Computed values

| formula | system | method | remark | result |
|---|---|---|---|---|
| adsorbate-free Si(001)-(2×1) | reaction AsH3(g) → AsH2* + H* (dissociative adsorption) at the two atoms of one dimer (bare Ge and bare Ge), 2.36 nm² surface cell | transition-state theory on r²SCAN+rVV10 | this method missed its lab check on barriers | lg(r/s⁻¹) per free surface site, gas → TS, 1 Torr, 400 °C 3.4; lg(r/s⁻¹) per free surface site, gas → TS, 1 Torr, 600 °C 3.2; lg(r/s⁻¹) per free surface site, gas → TS, 1 Torr, 800 °C 3.1; lg(r/s⁻¹) per free surface site, gas → TS, 1 Torr, 1000 °C 3.1 |
| otherwise H-passivated 4H-SiC(11-20) | reaction H2O(g) → OH* + H* (dissociative adsorption; OH goes to the Si atom and H to the C atom) at two bonded surface atoms (bare Si and bare C), 1.07 nm² surface cell | transition-state theory on HSE06-D3(BJ)//r²SCAN+rVV10 | r2SCAN+rVV10 missed its lab check on barriers | lg(r/s⁻¹) per free surface site, gas → TS, 1 Torr, 1600 °C 4.7; log10 of the surface reaction rate constant in s⁻¹, starting from the adsorbed state, at 1350 °C 12.6; log10 of the surface reaction rate constant in s⁻¹, starting from the adsorbed state, at 1600 °C 12.6 |
| hydroxylated (101) surface of α-cristobalite SiO2, 4.9 OH nm⁻², all single silanols | reaction O-SiMe3* + H → O-SiMe2(CH2)* + H2 (hydrogen abstraction by a radical; following O-H* + SiMe3(NMe2) → O-SiMe3* + HNMe2; the grafted Si is bonded to one O of the surface), 1.63 nm² surface cell | transition-state theory on r²SCAN+rVV10 | not checked against measurements | lg(r/s⁻¹) per free surface site, gas → TS, 1 Torr, 100 °C 3.7; lg(r/s⁻¹) per free surface site, gas → TS, 1 Torr, 200 °C 4.1; lg(r/s⁻¹) per free surface site, gas → TS, 1 Torr, 300 °C 4.3; lg(r/s⁻¹) per free surface site, gas → TS, 1 Torr, 400 °C 4.5 |
| adsorbate-free Ge(001)-(2×1) | reaction C2H4(g) → C2H4* (addition to dangling bonds; one C atom bonds to each site) at the two atoms of one dimer (bare Ge and bare Ge), 2.56 nm² surface cell | transition-state theory on RPBE//r²SCAN+rVV10 | r2SCAN+rVV10 missed its lab check on barriers | lg(r/s⁻¹) per free surface site, gas → TS, 1 Torr, 300 °C -0.8; lg(r/s⁻¹) per free surface site, gas → TS, 1 Torr, 400 °C -0.5; lg(r/s⁻¹) per free surface site, gas → TS, 1 Torr, 500 °C -0.1 |
| clean Si0.75Ge0.25(001)-(2×1), coherently strained to the Si lattice constant (−1.0%) | reaction PH3(g) → PH2* + H* (dissociative adsorption) at the two atoms of one dimer (bare Si and bare Si), 2.36 nm² surface cell | transition-state theory on r²SCAN+rVV10 | this method missed its lab check on barriers; one random arrangement of the alloy | lg(r/s⁻¹) per free surface site, gas → TS, 1 Torr, 800 °C 4.6; lg(r/s⁻¹) per free surface site, gas → TS, 1 Torr, 1000 °C 4.3; log10 of the surface reaction rate constant in s⁻¹, starting from the adsorbed state, at 400 °C 6.5; log10 of the surface reaction rate constant in s⁻¹, starting from the adsorbed state, at 600 °C 7.9; log10 of the surface reaction rate constant in s⁻¹, starting from the adsorbed state, at 800 °C 8.8; log10 of the surface reaction rate constant in s⁻¹, starting from the adsorbed state, at 1000 °C 9.4 |
| Si(100)(2×1)-Cl, one Cl atop each dimer atom | etch step Cl2(g) → Cl (held as an anion, near the surface but with no covalent bond to it) + Cl (on a further Si and a further Si), with the surface's Si-Si parted (the first reaction of Cl2 near the Ge-Si back bond of (*Si)2(*SiCl)GeCl; Ge in place of the reacting Si atom), 1.18 nm² surface cell | transition-state theory on HSE06-D3(BJ)//r²SCAN+rVV10 | r2SCAN+rVV10 missed its lab check on barriers; another bond may react more easily | log10 of the pseudo-first-order rate constant in s⁻¹ per free site, from the gas at 1 Torr and 25 °C -12.0; log10 of the pseudo-first-order rate constant in s⁻¹ per free site, from the gas at 1 Torr and 250 °C -5.9; log10 of the pseudo-first-order rate constant in s⁻¹ per free site, from the gas at 1 Torr and 600 °C -2.6; log10 of the surface reaction rate constant in s⁻¹ at 25 °C, from the adsorbed state -5.3; log10 of the surface reaction rate constant in s⁻¹ at 250 °C, from the adsorbed state 1.8 |
| fluorinated monoclinic HfO2(-111), with 18.3 F per nm² | ligand transfer F* + Al(CH3)3 → CH3* + AlF(CH3)2, which hands CH3 to a top Hf atom (originally bonded to 5 F and 3 O), 1.31 nm² cell | transition-state theory on HSE06-D3(BJ)//r²SCAN+rVV10 | r2SCAN+rVV10 missed its lab check on barriers; a higher saddle may lie on the way; the products lie above the transition state; the starting site has a lower form; the surface is metastable, as it has a lower form | log10 of the pseudo-first-order rate constant in s⁻¹ per free site, from the gas at 1 Torr and 150 °C 4.1; log10 of the pseudo-first-order rate constant in s⁻¹ per free site, from the gas at 1 Torr and 250 °C 3.2; log10 of the pseudo-first-order rate constant in s⁻¹ per free site, from the gas at 1 Torr and 350 °C 2.6; log10 of the surface reaction rate constant in s⁻¹ at 150 °C, from the adsorbed state 7.0; log10 of the surface reaction rate constant in s⁻¹ at 250 °C, from the adsorbed state 7.9; log10 of the surface reaction rate constant in s⁻¹ at 350 °C, from the adsorbed state 8.5 |
| bare AlN(11-20) surface | reaction SiH4(g) → SiH3* + H* (dissociative adsorption; SiH3 goes to the N atom and H to the Al atom) at two bonded surface atoms (bare Al and bare N), 1.07 nm² surface cell | transition-state theory on ωB97M-V//r²SCAN+rVV10 | r2SCAN+rVV10 missed its lab check on barriers | lg(r/s⁻¹) per free surface site, gas → TS, 1 Torr, 1100 °C 4.2; lg(r/s⁻¹) per free surface site, gas → TS, 1 Torr, 1350 °C 3.9; lg(r/s⁻¹) per free surface site, gas → TS, 1 Torr, 1600 °C 3.8; log10 of the surface reaction rate constant in s⁻¹, starting from the adsorbed state, at 1100 °C 12.5; log10 of the surface reaction rate constant in s⁻¹, starting from the adsorbed state, at 1350 °C 12.5; log10 of the surface reaction rate constant in s⁻¹, starting from the adsorbed state, at 1600 °C 12.5 |
| clean Si(001)-2×1, with one Ga atom just under the site | reaction Si2H6(g) → Si2H5* + H* (dissociative adsorption) at the two atoms of one dimer (bare Si and bare Si), 2.36 nm² cell | transition-state theory on HSE06-D3(BJ)//r²SCAN+rVV10 | r2SCAN+rVV10 missed its lab check on barriers | lg(r/s⁻¹) per free surface site, gas → TS, 1 Torr, 600 °C 4.5; lg(r/s⁻¹) per free surface site, gas → TS, 1 Torr, 800 °C 3.9; lg(r/s⁻¹) per free surface site, gas → TS, 1 Torr, 1000 °C 3.5; log10 of the surface reaction rate constant in s⁻¹, starting from the adsorbed state, at 400 °C 11.1; log10 of the surface reaction rate constant in s⁻¹, starting from the adsorbed state, at 600 °C 11.4; log10 of the surface reaction rate constant in s⁻¹, starting from the adsorbed state, at 800 °C 11.5 |
| uncovered Cu(100) surface | etch step CH3Cl(g) → CH3 (on 2 Cu) + Cl (on 4 Cu) (CH3Cl breaking its C-Cl bond), 1.01 nm² surface cell | transition-state theory on rev-vdW-DF2//r²SCAN+rVV10 | not checked against measurements | log10 of the pseudo-first-order rate constant in s⁻¹ per free site, from the gas at 1 Torr and 25 °C -1.1; log10 of the pseudo-first-order rate constant in s⁻¹ per free site, from the gas at 1 Torr and 250 °C 1.0; log10 of the pseudo-first-order rate constant in s⁻¹ per free site, from the gas at 1 Torr and 600 °C 2.4; log10 of the surface reaction rate constant in s⁻¹ at 25 °C, from the adsorbed state 3.6; log10 of the surface reaction rate constant in s⁻¹ at 250 °C, from the adsorbed state 7.8; log10 of the surface reaction rate constant in s⁻¹ at 600 °C, from the adsorbed state 10.2 |
| uncovered (110) surface of TiO2 in the rutile structure | ligand transfer O* + SOCl2 → O-SOCl* + Cl*, which hands Cl to a top Ti atom (originally bonded to 5 O), 1.15 nm² surface cell | transition-state theory on RPBE//r²SCAN+rVV10 | not checked against measurements; sensitive to the slab's thickness | log10 of the pseudo-first-order rate constant in s⁻¹ per free site, from the gas at 1 Torr and 350 °C -6.7 |
| (0001) surface of β-Si3N4 covered by 6.0 NH2 and 6.0 NH per nm² | reaction N-Ta(NtBu)(NEt2)2* + NH3 → N-Ta(NtBu)(NH2)(NEt2)* + HNEt2 (co-reactant's ligand exchange; following N-H* + Ta(NtBu)(NEt2)3 → N-Ta(NtBu)(NEt2)2* + HNEt2; the grafted Ta is bonded to one NH of the surface), 1.50 nm² surface cell | transition-state theory on HSE06-D3(BJ)//r²SCAN+rVV10 | r2SCAN+rVV10 missed its lab check on barriers | lg(r/s⁻¹) per free surface site, gas → TS, 1 Torr, 100 °C -4.7; lg(r/s⁻¹) per free surface site, gas → TS, 1 Torr, 200 °C -3.2; lg(r/s⁻¹) per free surface site, gas → TS, 1 Torr, 300 °C -2.3; lg(r/s⁻¹) per free surface site, gas → TS, 1 Torr, 400 °C -1.6; log10 of the surface reaction rate constant in s⁻¹, starting from the adsorbed state, at 100 °C 0.8; log10 of the surface reaction rate constant in s⁻¹, starting from the adsorbed state, at 200 °C 3.4 |
| adsorbate-free α-Al2O3(0001) | etch step Cl2(g) → Cl (on 1 Al) + Cl (on 1 O) (Cl2 breaking its Cl-Cl bond), 1.37 nm² surface cell | transition-state theory on HSE06-D3(BJ)//r²SCAN+rVV10 | not checked against measurements | log10 of the pseudo-first-order rate constant in s⁻¹ per free site, from the gas at 1 Torr and 25 °C 4.2; log10 of the pseudo-first-order rate constant in s⁻¹ per free site, from the gas at 1 Torr and 250 °C 3.3; log10 of the pseudo-first-order rate constant in s⁻¹ per free site, from the gas at 1 Torr and 600 °C 3.0; log10 of the surface reaction rate constant in s⁻¹ at 25 °C, from the adsorbed state 5.7; log10 of the surface reaction rate constant in s⁻¹ at 250 °C, from the adsorbed state 8.5; log10 of the surface reaction rate constant in s⁻¹ at 600 °C, from the adsorbed state 10.1 |
| monolayer MoS2, with one top S in 16 missing | etch step HF(g) → F (on 1 Mo) + H (on 2 Mo) (HF splitting its H-F bond, starting over Mo and S), 1.40 nm² surface cell | transition-state theory on HSE06-D3(BJ)//r²SCAN+rVV10 | not checked against measurements | common logarithm of the rate in s⁻¹ per empty site for crossing the barrier from the gas at 1 Torr and 25 °C -2.8; common logarithm of the rate in s⁻¹ per empty site for crossing the barrier from the gas at 1 Torr and 250 °C -0.5; common logarithm of the rate in s⁻¹ per empty site for crossing the barrier from the gas at 1 Torr and 600 °C 0.9; log10 k (k in s⁻¹, reaction from the adsorbed state, 25 °C) 2.3; log10 k (k in s⁻¹, reaction from the adsorbed state, 250 °C) 6.0 |
| pristine bixbyite In2O3(111) | etch step CH3F(g) → CH3 (on 1 O) + F (on 2 In) (CH3F breaking its C-F bond), 1.78 nm² surface cell | transition-state theory on RPBE//r²SCAN+rVV10 | not checked against measurements | common logarithm of the rate in s⁻¹ per empty site for crossing the barrier from the gas at 1 Torr and 25 °C -22.7; common logarithm of the rate in s⁻¹ per empty site for crossing the barrier from the gas at 1 Torr and 250 °C -11.6; common logarithm of the rate in s⁻¹ per empty site for crossing the barrier from the gas at 1 Torr and 600 °C -5.4; log10 k (k in s⁻¹, reaction from the adsorbed state, 25 °C) -14.8 |
| AlF3/α-AlF3(01-12) with one AlF3 unit added | ligand transfer F* + BBr3 → Br* + BFBr2, which hands Br to the added Al atom (originally bonded to 5 F), 1.92 nm² surface cell | transition-state theory on HSE06-D3(BJ)//r²SCAN+rVV10 | r2SCAN+rVV10 missed its lab check on barriers; the barrier may be largely the molecule's release from another site | log10 of the pseudo-first-order rate constant in s⁻¹ per free site, from the gas at 1 Torr and 150 °C -2.1; log10 of the pseudo-first-order rate constant in s⁻¹ per free site, from the gas at 1 Torr and 250 °C -1.7; log10 of the pseudo-first-order rate constant in s⁻¹ per free site, from the gas at 1 Torr and 350 °C -1.3; log10 of the surface reaction rate constant in s⁻¹ at 150 °C, from the adsorbed state 1.6; log10 of the surface reaction rate constant in s⁻¹ at 250 °C, from the adsorbed state 3.6; log10 of the surface reaction rate constant in s⁻¹ at 350 °C, from the adsorbed state 4.9 |